Computed values

Compound  Symmetry  Case  Method  Remark  Result
diffusion of the Si self-interstitial along the Σ5 (310)[001] symmetric tilt grain boundary in fluorite CoSi2  -  -  r2SCAN meta-GGA  not checked against measurements; the defect's lowest form includes an antisite, and might come apart  E$_{seg}$ relative to the same defect in bulk CoSi$_2$ (negative = bound) -1.19 eV
aqueous cleavage of the Si-O bond of SiH(SiH3)2-OH (a cluster model of silicon) by OH⁻  -  3 added explicit waters, c(etchant) = 1 mol/L, along the associative path  LC-ωPBE-D3(BJ)/SMD//B3LYP-D4  this method missed its lab check; the change with temperature is unreliable  log10(k$_{Eyring}$/s⁻¹) per bond at 80 °C with 1 mol/L etchant 5.0
thermal ALD of HfSi on Si-terminated HfSi(210) (axes b < c < a) from HfCpCl3, then SiH3CH3  -  doses: 10 Pa for 2 s then 100 Pa for 10 s, with 5 s purges  a mean-field microkinetic model on optB88-vdW//rev-vdW-DF2 (worse than guessing on published processes)  this model missed its lab check; the model has no sink for the precursor's carbon, so any that stays limits growth; no growth of HfSi, with solid SiC favoured; that may be false, as this functional puts deposition too far uphill  net Hf growth per cycle at 100 °C 0.00 atoms/nm²; net Si growth per cycle at 100 °C 0.00 atoms/nm²; net Hf growth per cycle at 200 °C 0.00 atoms/nm²; net Si growth per cycle at 200 °C 0.00 atoms/nm²; net Hf growth per cycle at 300 °C 0.00 atoms/nm²; net Si growth per cycle at 300 °C 0.00 atoms/nm²
bimolecular gas-phase abstraction step SiCl$_3$ + ScBr$_3$ → SiBrCl$_3$ + ScBr$_2$  -  -  PBE0-D3(BJ)//ωB97X-D3(BJ)  the same calculation in ωB97M-V missed its lab check on transition metals' reaction enthalpies  enthalpy change from reactants to products at 298 K 50.5 kJ mol⁻¹
Sr-Zr co-doped h-BN-like AlN (8.33% Sr, 8.33% Zr of cation sites), constrained to be planar  -  zero stress, one Al$_{40}$Sr$_4$Zr$_4$N$_{48}$ special quasirandom structure (SQS)  GGA-PBEsol  not checked against measurements  energy difference from the wurtzite phase, E − E$_{wurtzite}$ 216.3 meV per formula unit
diffusion of Mg along the fcc Cu Σ5 (210)[001] symmetric tilt GB  -  -  GGA-PBEsol  the same calculation in r2SCAN missed its lab check  activation energy Q for diffusion parallel to [001], incl. any defect formation 1.39 eV; activation energy Q for diffusion parallel to [1$\bar{2}$0], incl. any defect formation 1.39 eV
Ta  Im-3m  Si on Ta's site at the 1/2⟨111⟩ 71° mixed dislocation, Burgers vector 1/2⟨111⟩, line along ⟨111⟩, glide plane (110), one defect per 8.5 Å of line  GGA-PBEsol  -  nearest-neighbor distance of Si in the bulk 2.82 angstrom; Löwdin charge of Si in the bulk -0.32 e
ZrO$_2$($\bar{1}$11) (monoclinic, fluorinated surface, 18.0 F/nm²)  -  top Zr atom (originally bonded to 6 F; already out on the surface, 6.4 Å from its lattice site) carrying 3 CF3COO (the surface has 3 F fewer), rebuilt surface geometry, in-plane cell area 1.33 nm²  r2SCAN+rVV10  includes a rearrangement of the surface; the surface has many rebuilt forms, and lower ones may exist; the surface is metastable, as it has a lower form  atomic charge of Zr from Bader analysis 2.85 e; Q$_{Bader}$(ligands, total) -2.12 e; Δz(Zr), outward positive -0.39 angstrom; minimum bond length of the Zr atom to the surface 2.19 angstrom; residual coordination number of the Zr atom to the surface 2
InGaZnO$_4$ in the amorphous state  -  O atom (bonded to 2 In, 1 Ga and 1 Zn; 3.52 Å from the defect) at an O vacancy holding one H (charge -1; as H on metal; the missing O was bonded to 1 Ga and 3 Zn; nearest metals Zn at 1.6 Å, Zn at 1.8 Å, Ga at 1.9 Å, Zn at 2.0 Å and In at 3.4 Å)  HSE06 on r2SCAN geometries  such values missed their lab check; a learned potential made the glass; metals trap two of the electrons, and in HSE06 such forms are almost never as stable as charge +1  ¹⁷O QCC (C_Q) 3.12 MHz
amorphous 2:3:1 indium-gallium-zinc oxide  -  Ga atom (bonded to 5 O at 1.88 to 2.01 Å), non-defective cell, melt-quench realization 8  HSE06 on r2SCAN geometries  such values missed their lab check; a learned potential made the glass; the sign means little, as η is near 1  ⁷¹Ga quadrupole coupling constant (C_Q) 10.3 MHz
InP(110) + 10.9 I/nm² (adsorbed on the bare surface)  -  removal of one surface atom as PI3(g), simulation cell with a 1.47 nm² cross-section parallel to the surface  r2SCAN+rVV10  not checked against measurements; a rebuilt layer, which a real surface needn't reach; an upper bound  minimum removal energy over the sites sampled, any ligands coming from the surface 1.71 eV
Mo/Al(111) (single adatom, 1.5% biaxial tensile strain)  -  -  r2SCAN+rVV10  this method missed its lab check on metal adatoms; functionals disagree on its spin  E$_{ad}$, free-atom reference (negative for exothermic adsorption) -2.634 eV